Calculated properties

Cu<sub>2</sub>MgBa (R-3m), Pb atom occupying a Mg lattice site (PbMg), site fraction 1/8 | r2SCAN+rVV10 | D(E) averaged from about 0.4 eV below to about 0.4 eV above E<sub>F</sub> 0.513 states/eV per atom
InAg<sub>2</sub>Se<sub>2</sub>S (Cc), Sn atom occupying an In lattice site (SnIn), site fraction 1/6 | HISS | D(E) averaged from about 0.4 eV below to about 0.4 eV above E<sub>F</sub> 0.408 states/eV per atom
IrMo<sub>2</sub>Nb (Ama2) | r²SCAN | D(E) averaged from about 0.4 eV below to about 0.4 eV above E<sub>F</sub> 0.963 states/eV per atom
Cr2Pd9Sb (P4/mmm), neutral Pd vacancy (site 4 of 4), 24-atom cell | r²SCAN | D(E) averaged from about 0.4 eV below to about 0.4 eV above E<sub>F</sub> 0.900 states/eV per atom | electron spin polarization in an energy window around E<sub>F</sub> 43.87 % | M<sub>tot</sub> per cell 13.49 μ_B | max. atomic spin moment m<sub>s</sub> 3.546 μ_B
Al<sub>3</sub>Pd (P2<sub>1</sub>/m), Cd atom occupying an Al lattice site (CdAl) (3-fold site), 2.08% Cd-doped | HSE06 | D(E) averaged from about 0.4 eV below to about 0.4 eV above E<sub>F</sub> 0.206 states/eV per atom
AlMn<sub>2</sub>B<sub>2</sub> MAB phase (Cmmm), Mg atom occupying an Al lattice site (MgAl), site fraction 1/5 | PBEsol | D(E) averaged from about 0.4 eV below to about 0.4 eV above E<sub>F</sub> 0.584 states/eV per atom | electron spin polarization in an energy window around E<sub>F</sub> 19.16 % | M<sub>tot</sub> per cell 3.631 μ_B | max. atomic spin moment m<sub>s</sub> 0.386 μ_B
Fe<sub>3</sub>LaBa<sub>2</sub>O<sub>9</sub> (P-3m1) | rMS-RPBEl | D(E) averaged from about 0.4 eV below to about 0.4 eV above E<sub>F</sub> 0.278 states/eV per atom | electron spin polarization in an energy window around E<sub>F</sub> -25.94 % | max. atomic spin moment m<sub>s</sub> 3.370 μ_B
Mg5Ga4Al4 (P-1), neutral Ga vacancy, 26-atom cell | PBEsol | D(E) averaged from about 0.4 eV below to about 0.4 eV above E<sub>F</sub> 0.413 states/eV per atom
Co<sub>3</sub>Ru<sub>3</sub>MoW (P-6m2), Rh atom occupying a Ru lattice site (RhRu), site fraction 1/9 | HSE06 | D(E) averaged from about 0.4 eV below to about 0.4 eV above E<sub>F</sub> 0.403 states/eV per atom
CaF2-type NiSi<sub>2</sub> | HISS | D(E) averaged from about 0.4 eV below to about 0.4 eV above E<sub>F</sub> 0.228 states/eV per atom
Ga<sub>2</sub>FeRu<sub>4</sub>Mg (P4/mmm), neutral Mg-on-Ga antisite defect (MgGa) (14-fold site), cell size N<sub>atoms</sub> = 32 | r²SCAN (remark: not the ground state) | D(E) averaged from about 0.4 eV below to about 0.4 eV above E<sub>F</sub> 0.809 states/eV per atom | electron spin polarization in an energy window around E<sub>F</sub> 17.22 % | M<sub>tot</sub> per cell 8.502 μ_B | max. atomic spin moment m<sub>s</sub> 2.692 μ_B
In<sub>3</sub>Au<sub>2</sub>CoNi<sub>4</sub> (Pm) | r²SCAN | D(E) averaged from about 0.4 eV below to about 0.4 eV above E<sub>F</sub> 0.632 states/eV per atom | electron spin polarization in an energy window around E<sub>F</sub> -14.22 % | max. atomic spin moment m<sub>s</sub> 1.958 μ_B | ΔH<sub>mix</sub> relative to Ni<sub>4</sub>Au<sub>3</sub>In<sub>3</sub> (P2/m) and Ni<sub>4</sub>Co<sub>3</sub>In<sub>3</sub> (P2/m) 24.22 meV/atom